Computed values

| formula | case | functional | remark | IR intensity loss per cell (equivalent single line of the same peak height) [km/mol] |
|---|---|---|---|---|
| α-cristobalite SiO2(101) surface with 4.9 single silanol groups per nm² | loss peak (mostly the O-H stretch of OH bonded to Si) in the infrared difference spectrum (after less before, reacting groups only, field normal to the surface, 20 cm-1 line width) of the step O-H* + SiH2I2 → O-SiH2I* + HI, lateral cell size 1.6 nm² | r²SCAN+rVV10 | not checked against measurements; the product may have lower forms | 8.9 |